Computed values

* double perovskite Ba$_{2}$O$_{6}$SbY (Fm-3m), manganese at the antimony position (Mn$_\text{Sb}$): r²SCAN with HSE06 band edges number of unpaired electrons in the -4 charge state 4
* Ag2MgSiTe4 (I-42m), Si on Mg's site: r²SCAN+rVV10 with HSE06 band edges (remark: further charges may be stable) number of unpaired electrons in the +1 charge state 1, number of unpaired electrons in the 0 charge state 0.00, number of unpaired electrons in the -2 charge state 0.00